With PET-MAD-S 1.6 (machine-learned potential), we obtain for Cu₃TaS₃Te in R3m a formation energy of -0.65 eV per atom.
Calculations on Ca4SeTe3 in Cmmm with DFT-LDA yield a formation energy of -1.79 eV per atom.
With AM05, we obtain for PdAu₂In₄ in R3̄m (remark: doubtful: it includes the strain energy of another functional's geometry) a formation energy of -0.27 eV per atom.
With r2SCAN meta-GGA, we obtain for Ge₇C in Cm a formation energy of 0.28 eV per atom.
With optPBE-vdW, we obtain for YSH in P63/mmc a formation energy of -1.70 eV per atom.
With DFT (PBEsol), we obtain for Pb₂Cd₂SeSTe₂ in Pm a formation energy of -0.40 eV per atom.
Calculations on NaGaSnO₄ in I4̄ with DFT (PBEsol) yield a formation energy of -1.72 eV per atom.
With DFT-LDA, we obtain for Hg₆STe₅ in C222 (remark: doubtful: it includes the strain energy of another functional's geometry) a formation energy of -0.13 eV per atom.